Calculated properties

| compound | space group | system | method | remark | result |
|---|---|---|---|---|---|
| gaseous MoSF2 | - | name: difluorosulfidomolybdenum | ωB97M-V//ωB97X-D3(BJ) | the singlet is spin-contaminated, so the true gap may differ much | S–T gap E$_{singlet}$ − E$_{triplet}$ (without ZPVE) 0.19 eV |
| non-crystalline In–Ga–Zn oxide with [In]:[Ga]:[Zn] = 5:1:6 | - | O atom (of a hydroxyl; neighbours Zn at 2.10 Å (which has 4 O), In at 2.28 Å (5 O), In at 2.36 Å (6 O); H at 0.998 Å; 1.0 Å from the defect) at interstitial H (charge +1; as a hydroxyl; nearest metals Zn at 2.5 Å, In at 2.6 Å, In at 2.7 Å, In at 3.1 Å and Ga at 3.2 Å) | LAK ΔSCF on r2SCAN geometries | a learned potential made the glass; without the cell's charged background, about 0.2 eV higher per unit of positive charge | core-electron binding energy shift ΔCEBE of O 1s from the O mean in the defect-free film 1.29 eV |
| aqueous species Ge(GeH$_{3}$)$_{3}$–OH | - | before any attack on the bond shown by the dash | B3LYP-D4/C-PCM | - | Ge–O_LG distance (LG: leaving group) 1.853 Å |
| a single Cu adatom on Cu(111) with Pd in a quarter of its top layer | - | - | transition-state theory on r2SCAN+rVV10 | not checked against measurements; the added element's arrangement is assumed | hop frequency per pathway in the easiest direction at 25 °C 1.4e+09 s⁻¹; hop frequency per pathway in the easiest direction at 100 °C 6e+09 s⁻¹; hop frequency per pathway in the easiest direction at 250 °C 3.1e+10 s⁻¹; hop frequency per pathway in the easiest direction at 400 °C 7.8e+10 s⁻¹ |
| low-density a-InGaZnO$_{4}$ (ρ = 4.75 g/cm³) | - | O atom (bonded to 1 In and 2 Ga; 3.62 Å from the defect) at an O vacancy (charge 0; the missing O was bonded to 3 In; nearest metals In at 1.7 Å, In at 1.9 Å, In at 2.0 Å, Zn at 3.1 Å and Zn at 3.4 Å) | r²SCAN | not checked against measurements; a learned potential made the glass; with the core hole its sign may differ | initial-state ΔBE(O 1s) vs. the O mean in the defect-free film -0.32 eV; initial-state oxygen 1s core-electron binding energy minus that of the same atom without the defect -0.27 eV |
| hydrogen-covered Si(001)-(2×1) surface, apart from the reaction site, with one phosphorus atom directly underneath that site | - | reaction Si2H6(g) → SiH3* + SiH3* (dissociative adsorption) at the two atoms of one dimer (bare Si and bare Si), 2.36 nm² cell | r2SCAN+rVV10 | not checked against measurements | adsorption energy of the reactant before it reacts (negative values mean binding) -0.41 eV; ΔE$_{rxn}$ from the separated reactants to the product -1.73 eV |
| amorphous Ta2O5 with 4.7 OH per nm² | - | reaction C5H13O2Si* + H2O → C5H14O3Si + H* at a full inhibitor layer of trimethoxy(propyl)silane (bound by Si(nPr)(OMe)3 + H* → SiC5H13O2* + CH4O; 1.6 per nm²), 1.27 nm² cell, gas at 10 Pa | transition-state theory on optB88-vdW//r2SCAN+rVV10 | r2SCAN+rVV10 missed its lab check on layers' densities and losses; one patch of a glass that a learned potential made; other bonds change too; the slab has a lower form; with estimated vibrations | log10 of the surface reaction rate constant relative to the adsorbed state, k in s⁻¹, T = 250 °C -11.5 |
| the gas-phase dissociative ionization e⁻ + Si(OH)2(OMe) → Si(OH)2 + OCH3⁺ (rearranged) + 2 e⁻ | - | - | PBE0-D3(BJ)//ωB97X-D3(BJ) | not checked against measurements | 0 K thermochemical limit for the reaction 10.17 eV |
| gas-phase reaction e + NHBr$_{2}$ → NHBr + Br⁺ + 2e | - | - | r2SCAN-D4//ωB97X-D3(BJ) | not checked against measurements | 0 K thermochemical limit for the reaction 13.35 eV |
| amorphous phase of Si$_{2}$N$_{2}$O | - | reaction Si-O + H2O → Si-OH + H-O of one molecule with one Si-O bond, at one 1.67 Å bond picked for a low product, with the attacked Si bonded to 2 O and 2 N, and the leaving O to 2 Si at an angle of 89° to the bond | r2SCAN+rVV10 | a learned potential made the glass | zero-point energy correction to the pre-reaction complex energy (relative to the free gas and the empty glass) 0.14 eV |
| isolated neutral Ca–Ba atom pair | - | lowest electronic state found, head-on collision, by centre-of-mass energy | scalar-relativistic PBE0 | not checked against measurements; the basis may hold a barely bound electron too tightly | r$_{min}$(E = 1000 eV) 0.610 Å |
| OH⁻ attack on a Si(NH$_{2}$)$_{3}$-NHBH$_{2}$ cluster representing SiBN with Si–N bond rupture in aqueous medium | - | 3 further explicit waters, etchant at 1 mol/L, associative path | PBE0-D3(BJ)/SMD//B3LYP-D4 | this method missed its lab check | ΔG of the reactant complex vs. separated reactants (25 °C) 25.6 kJ/mol; relative Gibbs energy of TS1 (Si-O bond forming and H transfer, 25 °C, separated reactants taken as zero) 67.2 kJ/mol; relative Gibbs energy of the intermediate adduct (25 °C, separated reactants taken as zero) 30.1 kJ/mol; G(TS2) − G(separated reactants) for Si–N bond breaking with H transfer at 25 °C 68.3 kJ/mol; relative free energy of the product complex (PC) at 25 °C, with the sum of the isolated reactants set to zero -37.0 kJ/mol |
| gas-phase YO⁺ production via e⁻ + YO(OH) → YO⁺ + OH + 2e⁻ | - | - | PBE0-D3(BJ)//ωB97X-D3(BJ) | not checked against measurements | 0 K thermochemical limit for the reaction 10.58 eV |
| Al | Fm-3m | H-S pair (interstitial H and S off-centre on a vacant Al site), 108-site supercell, 2.65 Å apart, sharing 2 host neighbours, H beside 4 Al, S beside 3 Al | r²SCAN | not checked against measurements; may include binding to the vacancy beside S | E$_{b}$ (positive if bound) 0.156 eV |
| reaction [In(C$_{2}$H$_{3}$O$_{2}$)(H$_{2}$O)$_{5}$]²⁺ + C$_{2}$H$_{3}$O$_{2}$⁻ ⇌ [In(C$_{2}$H$_{3}$O$_{2}$)$_{2}$(H$_{2}$O)$_{4}$]⁺ + H$_{2}$O in aqueous solution | - | ligand, in any protonation state: acetate | DLPNO-CCSD(T)/CBS//B3LYP-D4 plus ωB97M-V/SMD solvation with no outer waters | the same calculation in ωB97M-V/SMD missed its lab check; the method's mean absolute error on like measurements is 9.5 log units | log10 of the complex formation constant at 25 °C 10.6 |
| β-Si3N4(0001) with 6.0 NH2 and 6.0 NH per nm² | - | Al atom (in C3H9AlNO; bonded to O and N, and to 3 N of the surface) of the adsorbed product of the step N-AlMe(OiPr)* + NH3 → N-Al(NH2)(OiPr)* + CH4 (earlier: AlMe2(OiPr) monomer binds at N-H and loses Me as CH4), coverage 0.67 per nm² | r2SCAN ΔSCF on r2SCAN+rVV10 geometries | not checked against measurements; the product may have lower forms | ΔBE(Al 2p3/2) vs. Al bonded to O and 2 C in AlMe2(OiPr) gas -1.96 eV; initial-state part of the Al 2p3/2 shift (relative to Al bonded to O and 2 C in gaseous AlMe2(OiPr)) -0.64 eV; final-state (screening) part of the Al 2p3/2 shift (relative to Al bonded to O and 2 C in gaseous AlMe2(OiPr)) -1.32 eV |